* Ta/H-terminated diamond(110) interface: r²SCAN interface energy 1.70 J/m²
* Sr/ZnS(001) interface: r²SCAN interface energy -4.12 J/m²
* Gd3Si5/InAlP2(110) interface: r²SCAN interface energy 0.06 J/m²
* Au2Ga/InGaAs2(001) interface: r²SCAN interface energy 0.27 J/m²
* W2B/GaN(10-10) interface: r²SCAN interface energy 2.47 J/m²
* Mo3S4 on Ge(001): r²SCAN interface energy 0.74 J/m²
* Nb3Sn/Si(111) interface: r²SCAN interface energy 0.08 J/m²
* ScIn3 on AlN(0001): r²SCAN interface energy 1.54 J/m²
* TiAl2/AlGaN2(0001) interface: r²SCAN interface energy 0.46 J/m²
* Er3Si5/Si(110) interface, with In segregation: r²SCAN interface energy 0.72 J/m²
* TiRu/6H-SiC(000-1) interface: r²SCAN interface energy 2.31 J/m²
* Pd3P/GaN(10-10) interface: r²SCAN interface energy 1.64 J/m²
* CaSi/Si(100) interface, with Mo segregation: r²SCAN interface energy 0.59 J/m²
* VPd3/InGaAs2(001) interface: r²SCAN interface energy 0.52 J/m²
* HfRu/ZnS(001) interface: r²SCAN interface energy 0.61 J/m²
* Ni4B3/AlN(000-1) interface: r²SCAN interface energy 2.10 J/m²
* Ir2Si/3C-SiC(110) interface: r²SCAN interface energy 1.35 J/m²
* Ti3Ir/AlGaN2(10-10) interface: r²SCAN interface energy -0.22 J/m²
* La2Sn5/GaAs(100) interface: r²SCAN interface energy 0.30 J/m²
* In/BAs(110) interface: r²SCAN interface energy 0.84 J/m²
* NiSi/Si(111) interface, with Sb segregation: r²SCAN interface energy 1.25 J/m²
* Ni2Ge/Ge(100) interface: r²SCAN interface energy 1.00 J/m²
* Al on Ge(001): r²SCAN interface energy 0.82 J/m²
* Mo2C/Ga2AsSb(001) interface: r²SCAN interface energy 1.55 J/m²